First-principles data

With GGA-PBEsol, we obtain for BaCaZr₂O₆ (Fm3̄m) a volume of 14.2 Å³/atom.